DFT results

Task: estimate the PET-MAD, on structures that it relaxed and DFT didn't result for the (01-18) surface of MnNi4Zn3 [R-3m] (remark: on (01−18), S nearest to Mn, H to Ni).
Answer: ΔE‡(H2S* dissociation, MLIP//MLIP) 0.16 eV and transition-state energy for H2S dissociation (MLIP energies and geometries) -0.95 eV